Li₂GaScO₄ (space group P2/m) by HSE06 → Θ_D (elastic) 649.9 K
TaMoC₂ (space group R3m) by PBEsol → Θ_D (elastic) 619.8 K